First-principles data

* BaSrHf2O6 in Fm-3m, no. 225: DFT (PBE) E_rel (reference: P4/mmm ordering, 33% unlike pairs) 3.065 meV/atom